Calculated properties

Q: What does r2SCAN give for a substitutional sulfur impurity at the oxygen site in wurtzite ZnO (charge 0, C3v symmetry, atom: the defect's S, with 4 Zn as neighbours)?
A: The largest principal self-force constant with all other atoms frozen is 13.4 eV/Å², the intermediate principal value of the onsite force-constant tensor Φii (all other atoms clamped) is 13.4 eV/Å² and the self-force constant along the softest principal axis with the rest of the lattice frozen is 13.2 eV/Å².

Task: estimate the ωB97M-V//ωB97X-D3(BJ) result for the gas-phase dissociative ionization e⁻ + NbF5(NCMe) → NbF5⁺ + MeCN + 2 e⁻ (NCMe: acetonitrile) (remark: not checked against measurements).
Answer: thermodynamic energy threshold E_thr at 0 K 14.08 eV

Q: What does r2SCAN give for P on the Ti site at the (101) twin boundary in C54 TiSi2 (A = 0.80 nm² per solute, unit cell set with c > b > a) (remark: not checked against measurements)?
A: The ΔE_seg for the lowest-energy segregation site, bulk TiSi2 substitutional reference (negative = attractive) is -0.56 eV.

Task: estimate the HSE06 result for a substitutional fluorine impurity at the oxygen site adjacent to a substitutional niobium impurity at the hafnium site in monoclinic HfO2 in P21/c, No. 14 (charge 0, spin 1, on the O site with 3 Hf at a mean 2.08 Å, about C1 symmetry, nucleus: O with 3 Hf at 2.12 to 2.22 Å and 1 Nb at 2.17 Å, 2.17 Å from the atom with the most spin).
Answer: integrated p spin density inside the atomic PAW sphere 0.009 electrons

Task: estimate the dielectric-dependent r2SCAN hybrid on r2SCAN geometries result for interstitial Na at the Zn core of the 30° Shockley partial in ZnTe in F-43m (Burgers vector 1/6⟨112⟩, line along ⟨110⟩, glide plane (111), core structure: glide set, unreconstructed, one defect per 17.3 Å of line) (remark: the same calculation in r2SCAN missed its lab check in Si; the core shifts or is rebuilt, so it depends on the defects' spacing; includes the potential of a charged line, which depends on the cell).
Answer: defect–dislocation interaction energy at EF = Eg/2 above the VBM, attraction counted as positive, charge -1 at the core and +1 in bulk 0.31 eV

Task: estimate the r2SCAN+rVV10 result for monoclinic ZrO2, space group P21/c, doped with barium (6.25% of cation sites) and containing 3.12% compensating oxygen vacancies (Zr30Ba2O62 SQS supercell, one configuration, matched to the polar phase's (111) plane at +2% biaxial strain, own lowest-energy orientation) (remark: not checked against measurements; the polar phase is strongly distorted).
Answer: energy relative to the polar orthorhombic Pca2_1 film -3.1 meV per formula unit

Q: What does r2SCAN+rVV10 on r2SCAN geometries give for the recoil ejection of H from the surface of α-cristobalite SiO2(101) with 4.9 nm⁻² of single (non-geminal) silanols and 3.7 nm⁻² of added HCl (kick along the outward normal to the H atom and not to its ligands, which has 1 H-Cl bond to the surface or its ligands and lies 0.40 Å below the highest atom, 1.63 nm² cell at 0 K) (remark: not checked against measurements)?
A: The ΔE for removal of neutral H to infinity (all atoms frozen) is 4.42 eV.

Task: estimate the r2SCAN result for a substitutional cobalt impurity at the magnesium site in MgO in Fm-3m, No. 225 (net magnetization 1 μB (q = +2), 0 μB (q = +1)) (remark: the spin is unsure; a lower electronic state was found; such values missed their lab check).
Answer: lattice relaxation energy in charge state +2, starting from the relaxed structure of charge state +1 0.84 eV, electron–phonon coupling strength (Huang–Rhys factor) in charge state +2, from the geometry of charge state +1 11, effective vibrational energy ħΩ of the charge +2 state along the +2/+1 configuration coordinate 67 meV, lattice relaxation energy in charge state +1, starting from the relaxed structure of charge state +2 0.89 eV, electron–phonon coupling strength (Huang–Rhys factor) in charge state +1, from the geometry of charge state +2 12 and effective vibrational energy ħΩ of the charge +1 state along the +2/+1 configuration coordinate 69 meV

Q: What does PBEsol on HSE06 geometries give for a substitutional oxygen impurity at the nitrogen site adjacent to interstitial hydrogen in hexagonal BN (at the measured lattice, charge +1, spin 1/2, about Cs symmetry, nucleus: B with 1 H at 1.35 Å, 2 N at 1.45 Å and 1 O at 1.55 Å, 1.35 Å from the atom with the most spin)?
A: The isotropic ¹¹B hyperfine coupling constant is 9.58 MHz, the axial part b of the boron-11 hyperfine tensor (where A∥ = a + 2b) is 11.3 MHz, the ¹¹B quadrupolar coupling constant CQ is -1.93 MHz and the Voronoi atomic spin population ρ is 0.057 electrons.

Task: estimate the TASK on r2SCAN geometries result for MgZnO2 (Pmc2₁) with 3.12% Nb on the Zn site, 6.6×10²⁰ Nb atoms/cm³ (ordered alloy phase, periodic dopants in the neutral charge state, undoped r2SCAN lattice vectors, spin-orbit effects omitted) (remark: not checked against measurements).
Answer: Fermi energy above the conduction band edge for jellium doping of the pure host to the same electron density 0.691 eV

Task: estimate the RPBE//rev-vdW-DF2 result for adsorbed CH3 on Ir(211) bearing 1.6 preadsorbed 1,1,1,5,5,5-hexafluoroacetylacetonate (hfac) groups per nm² (1.82 nm² cell, hfac: hexafluoroacetylacetonate) (remark: the same calculation in rev-vdW-DF2 missed its lab check on clean surfaces).
Answer: adsorption energy, with more negative values meaning stronger binding -2.16 eV

Task: estimate the HSE06 result for an O vacancy with Mg in place of Hf beside it near the interface of monoclinic HfO2(001) on amorphous SiO2 (0.2 Å inside the m-HfO2 layer, measured from interface 1) (remark: one site in one model; the defect moves or rebonds away from this site; a nearby site is lower; a lower state of another sort isn't counted; a hybrid's energy for a metal is a doubtful reference; not checked against measurements).
Answer: passivation reaction energy (negative if exothermic) exchanging atoms with hcp Mg and hcp Hf (Fermi level at mid-gap of monoclinic HfO2) 5.64 eV

Task: estimate the G0W0@ωB97X-D3(BJ)//ωB97X-D3(BJ) result for gaseous GaHBr (name: bromohydridogallium) (remark: not checked against measurements).
Answer: vertical ionization energy from occupied level 1 (counted from the HOMO, degenerate levels as one) 8.5 eV, vertical ionization energy from occupied level 2 (counted from the HOMO, degenerate levels as one) 10.8 eV, vertical ionization energy from occupied level 3 (counted from the HOMO, degenerate levels as one) 10.9 eV, vertical ionization energy from occupied level 4 (counted from the HOMO, degenerate levels as one) 11.5 eV, vertical ionization energy from occupied level 5 (counted from the HOMO, degenerate levels as one) 12.2 eV and vertical ionization energy from occupied level 6 (counted from the HOMO, degenerate levels as one) 14.6 eV

Q: What does HSE06-D3(BJ)//r2SCAN+rVV10 with a ωB97M-V cluster correction give for the etch step (*Si)2(*SiH)Si• + PF5(g) → (*Si)2(*SiH)SiF + PF4(g) (the dangling bond taking F from PF5) on Si(100)-(2×1), with one H on each dimer atom (1.18 nm² cell) (remark: not checked against measurements)?
A: The E_ads of the reactant (negative if bound) is -0.18 eV.

Q: What does HSE06 give for a substitutional calcium impurity at the yttrium site adjacent to a substitutional germanium impurity at the yttrium site in C-type Y2O3 (charge +2, spin 1, on the Y site with 6 O at a mean 2.28 Å and the Y site with 6 O at a mean 2.28 Å, about C1 symmetry, nucleus: Ca with 6 O at 2.30 to 2.68 Å, part of the defect, 2.38 Å from the atom with the most spin) (remark: the isotropic part lacks core polarization)?
A: The smallest-magnitude principal value of the ⁴³Ca hyperfine tensor is 1.28 MHz, the Ca-43 hyperfine principal value with the intermediate modulus is 1.35 MHz and the largest-magnitude principal value of the ⁴³Ca hyperfine tensor is 1.42 MHz.

Task: estimate the rev-vdW-DF2 result for a bilayer of H-MoSTe (S-Mo-Te from the bottom) in AbA BaB stacking (sites lettered from the bottom, anions in capitals) (remark: not checked against measurements; rough, as the gap is nearly or fully closed).
Answer: VBM relative to the vacuum level above -3.543 eV and conduction-band minimum (CBM) measured from the upper-surface vacuum level -3.531 eV

Q: What does PBE0-D3(BJ)//ωB97X-D3(BJ) give for the gas-phase ion-pair formation e⁻ + TiH(vinyl)3 → TiH(vinyl)2⁺ + C2H3⁻ + e⁻ (remark: not checked against measurements)?
A: The thermodynamic energy threshold E_thr at 0 K is 9.03 eV.

Task: estimate the harmonic transition-state theory on RPBE//rev-vdW-DF2 result for N2H4* → NH2NH* + H*, Ru(10-15), 2.4 Me-amd nm⁻² precoverage (1.69 nm² cell, Me-amd: N,N'-dimethylacetamidinate) (remark: the barrier may be too high, as the path starts above the reactants' lowest state).
Answer: 200 °C forward rate constant, log10(k/s⁻¹) 4.1, 300 °C forward rate constant, log10(k/s⁻¹) 5.7, 400 °C forward rate constant, log10(k/s⁻¹) 6.9 and log10(k_rev/s⁻¹) at 300 °C, per site at unit coverages 7.2

Q: What does r2SCAN give for Sc on Ca's site next to a vacancy of Ca in CaF2 in Fm-3m (in the lowest form on its migration path) (remark: not checked against measurements)?
A: The min eig(Pij), elastic dipole tensor, q = -1, EF − E_VBM = 0 (positive for expansion) is -0.6 eV, the intermediate principal double-force moment of the defect (elastic dipole, positive = expansive), charge -1, Fermi level at the top of the valence band is 1.3 eV and the largest principal value of the elastic dipole tensor in charge state -1 with the Fermi level at the VBM (positive for lattice expansion) is 1.7 eV.

Task: estimate the r2SCAN result for SrTiO3 in the cubic Pm-3m structure with 12.5% of the Ti atoms replaced by Mo (2.1×10²¹ cm⁻³) (periodic array of neutral dopants, at the undoped r2SCAN lattice, site symmetry m-3m) (remark: not checked against measurements).
Answer: mean NN distance dNN of Mo 1.968 angstrom, deviation of the molybdenum position from the ideal site 0.00 angstrom, net magnetisation per impurity atom 2 μ_B and mean radius R1 of the replaced atom's first coordination shell in the dopant-free host 1.953 angstrom

Task: estimate the r2SCAN with HSE06 band edges result for interstitial Mo in InAl3P4 in P-43m (an ordered alloy) (remark: a lower state may be missing; a further charge may be stable; a charge may not be stable).
Answer: maximum stable charge state, q_max 3 e

Task: estimate the r2SCAN+rVV10 result for the etch step (*Ge)2GeBr2 → the surface without it + GeBr2(g) (GeBr2 leaving; once the site has reacted with 1 HBr) on Br/Ge(111) at a coverage of one Br on every top-layer Ge atom (A_cell = 1.25 nm²) (remark: includes the strain of a crowded layer).
Answer: Ge-Ge distance at the transition state (a bond that the reaction breaks, shorter of two) 2.97 Å and Ge-Ge distance at the transition state (a bond that the reaction breaks, longer of two) 2.99 Å

Task: estimate the r2SCAN result for a Ga atom (neighbours O at 1.86, 1.93, 1.95 and 2.04 Å; H at 1.64 Å; nearest metal Ga at 3.09 Å; 1.64 Å from the defect) at an O vacancy holding one H (charge -1; as H on metal; the missing O was bonded to 3 Ga; nearest metals Ga at 2.0 Å, Ga at 2.0 Å, Ga at 2.6 Å, Ga at 2.7 Å and Ga at 3.0 Å) in amorphous Ga2O3 (remark: such values missed their lab check; a learned potential made the glass; metals trap two of the electrons).
Answer: quadrupole interaction constant C_Q of the ⁷¹Ga nucleus -19.6 MHz and ηQ 0.69

Q: What does LDA give for a bilayer of BiTeBr (Te-Bi-Br from the bottom) on BiTeBr (Br-Bi-Te from the bottom) midway between AcB CbA and AcB AcB stacking (site letters run upward through the stack, cations lowercase and anions uppercase) (remark: not checked against measurements)?
A: The E − E(AcB CbA) is 12.13 meV per unit cell and the interlayer separation measured between the facing planes of atoms is 3.133 angstrom.

Task: estimate the ωB97M-V/SMD//B3LYP-D4 result for transition state 1 in the aqueous-phase Sc–N scission of the ScN model cluster Sc(OH)F(H2O)-NHSc(OH)2(H2O) by HCl (3 further explicit waters, etchant at 1 mol/L, its parts already together, a path on which the metal first binds the new group; at this point: Sc-Cl forms).
Answer: Wiberg index of the scissile Sc–N bond to the leaving group 0.52, intrinsic atomic orbital partial charge on the central scandium atom 1.43 e, q_IAO(leaving N) -1.01 e and Wiberg bond order (WBO) of the forming scandium–chlorine bond 0.21

Q: What does HSE06 give for a tellurium vacancy defect adjacent to interstitial hydrogen in sphalerite-type CdTe (charge-state-specific ground-state geometry) (remark: the pair may not be bound; not checked against measurements)?
A: The Ω_rel for q = +3 with EF at the valence-band maximum is 63.5 Å3, the V_rel (q = +3, EF = CBM) is 104.9 Å3, the biaxial strain coefficient of the defect formation energy ((001) plane, tensile positive), lowest value over all orientations, charge state +3, Fermi energy at the valence-band edge is -117 meV/%, the upper bound over defect orientations of the formation energy change per unit tensile biaxial strain in the (001) plane, charge +3, Fermi level at VBM is -98 meV/%, the minimum ∂E_form/∂ε over orientations, uniaxial tension along [110] with lateral relaxation, charge state +3, Fermi level at Ev is -62 meV/% and the formation energy change per unit tensile strain under [110] uniaxial stress, highest value over orientations, q = +3, EF at the valence band maximum is -44 meV/%.

Q: What does HSE06 give for Hf replacing Si near the interface of HfO2 on Si(001) (8.1 Å into the Si from interface 2, the lower (001) face of Si against HfO2, at a site bonded to 4 Si) (remark: one site in one model; a metastable level; includes a wider rearrangement of the stack; its depth differs with its charge)?
A: The ε(+2/+1) − E_VBM, Si is 0.15 eV, the E_CBM(Si) − ε(+2/+1) is 0.98 eV, the defect level (+2/+1) above EV of a-HfO2 is 2.92 eV and the conduction band minimum of amorphous HfO2 minus the (+2/+1) charge transition level is 2.63 eV.

Task: estimate the binary-encounter-Bethe (BEB) theory on G0W0 levels//ωB97X-D3(BJ) result for gaseous Si(SiH3)F2 (name: difluoro(silyl)silicon) (remark: not checked against measurements).
Answer: total electron ionization cross section at 70 eV 9.31 Å², total electron ionization cross section at 100 eV 9.16 Å², total electron ionization cross section at 200 eV 7.45 Å², total electron ionization cross section at 500 eV 4.49 Å² and total electron ionization cross section at 1000 eV 2.76 Å²

Q: What does rev-vdW-DF2 give for AlH2(hfac) adsorbed on Al/Cu-terminated η2-CuAl(001) (axes b < c < a) (hfac: hexafluoroacetylacetonate) (remark: this method missed its lab check)?
A: The adsorption energy, with more negative values meaning stronger binding is -3.37 eV and the E_f [Al(s)/H2O(g)/CH4(g)/HF(g)/H2(g) references] is 5.41 eV.

Task: estimate the PBEsol result for the band of the up-and-down vibration of H bonded to three Mo (mixed with the in-plane vibration of H bonded to three Mo; one mode per cell) at the reacting site after the step aniline → NHPh* + H* (aniline dissociates at a bond to H) on adsorbate-free Mo(110) (1.1 nm² per periodic cell) (remark: not checked against measurements; the product may have lower forms).
Answer: IR intensity per cell with the field normal to the surface 0.3 km/mol

Task: estimate the r2SCAN result for rhenium diffusion via vacancies in Ti2N in P42/mnm, No. 136 (occupying the Ti lattice site, associated with a missing Ti atom).
Answer: transition-state rhenium magnetic moment 0.69 μ_B, defect relaxation volume in the saddle-point configuration -1.8 Å3, nearest rhenium-nitrogen distance at the transition state 2.02 angstrom and nearest rhenium-titanium distance at the transition state 2.57 angstrom

Q: What does rev-vdW-DF2 give for an ordered monolayer of the thiol C10H5F17S (R-SH → RS* + ½ H2, R = 1H,1H,2H,2H-perfluorodecyl) on bare Cu(110) substrate (surface density 3.72 molecules per nm², 2 in each cell) (remark: not checked against measurements; without the metal adatoms that real thiolates bind; a thicker slab binds a little more weakly)?
A: The energy of reaction per attached molecule starting from the unfunctionalised substrate and the gas (negative if downhill) is -2.09 eV and the SAM formation energy per area vs the unfunctionalized surface and gas-phase precursor (favorable when negative) is -7.8 eV/nm².